First-principles data

Within DFT-HSE06, a pair made of Y replacing Al and the O self-interstitial (Y_Al–O_i) in corundum (Al2O3) (charge -1, spin 1/2, about C1 symmetry, nucleus: Y with 7 O at 2.09 to 2.30 Å, part of the defect, 3.87 Å from the atom with the most spin) (remark: this charge is never the stable one; the isotropic part lacks core polarization) is found to have a principal ⁸⁹Y hyperfine value (smallest in size) of -7.04 MHz, a principal ⁸⁹Y hyperfine value (middle in size) of -7.39 MHz and a principal ⁸⁹Y hyperfine value (largest in size) of -13.9 MHz.